Computed values

| Compound | Symmetry | Case | Theory | Remark | Result |
|---|---|---|---|---|---|
| CN₃Nb₃Ti | Pm3̄m, no. 221 | neutral vacant carbon site (Va_C), 32-atom cell, from the pure elements | SevenNet-l3i5 (machine-learned potential) | - | defect formation energy -0.72 eV |
| Au₂ZnAl₂ intermetallic | Pmmn, no. 59 | (010) surface plane, 8.7 Å film | r2SCAN | - | mean NN distance 2.543 Å; slab thickness between the outermost nuclei 6.642 Å; minimum atomic pair distance r_min 2.506 Å |
| lithium zinc chloride LiZnCl₃ | - | nanosheet | PBEsol | - | computed width of the largest electronic gap close to EF 4.674 eV; computed E_LUMO − E_HOMO 4.674 eV |
| Cd₆SSe₂Te₃ | P4̄m2, no. 115 | neutral cadmium on the tellurium site (Cd_Te) (site 1 of 2), 24-atom cell | PBEsol | doubtful: the moment doesn't fit the electron count, so bands are partly filled on this k-mesh | total spin magnetic moment of the cell 0.950 μ_B; largest atomic spin magnetic moment 0.100 μ_B |
| Sr2IrAuC | P4/mmm | K substituting for Sr, 1 in 12 | PBEsol | - | substitution energy E_sub 1.79 eV |
| Y₇TaIr₆Au₂ intermetallic | I4mm, no. 107 | close pair | r2SCAN | - | density of states within about 0.4 eV of the Fermi energy 0.538 states/eV per atom; energy of the pair relative to the two isolated defects -0.690 eV |
| Cu₃Au₂Sn intermetallic | C2, no. 5 | - | r2SCAN | doubtful: two programs disagree under PBEsol | excess enthalpy over a mechanical mixture of R32 Au₅Sn and R32 Cu₅Sn -12.75 meV atom⁻¹ |
| Ge₂Ru₇Si₅ | P4/mmm, no. 123 | - | PET-OMat-S (machine-learned potential) | - | bulk modulus 236 GPa |
| tantalum niobium tungsten carbide Ta₂NbW₃C₆ | Cm, no. 8 | hafnium atom occupying a tungsten lattice site (Hf_W) (site 2 of 3), 1 in 6 | r2SCAN | - | density of states within about 0.4 eV of the Fermi energy 0.513 states/eV per atom |
| BiBrMgS₂ | C2/m, no. 12 | - | GLLB-SC | - | orientationally averaged effective hole mass (harmonic average) 1.553 m_0 |
| Co₈Pd intermetallic | I4/mmm, no. 139 | ruthenium atom occupying a cobalt lattice site (Ru_Co) (next to 10 Co and 2 Pd), 1 in 24 | PBEsol | - | lattice constant a 7.500 Å; unit cell dimension c 3.548 Å; average distance from the dopant site to its 12 nearest neighbors 2.535 Å; ΔV/V (per-atom volumes) 1.310 % |
| Ba2Pt3 | Cmce | - | r²SCAN+D3(BJ) | - | computed energy gap 0.00 eV |